{"compound": "boron(III) chloride", "space_group": "P63/m, no. 176", "system": "scheme: MBD, parts: molecules", "method": "HSE06+TS", "HSE06+TS lattice energy [kJ/mol]": 34.0}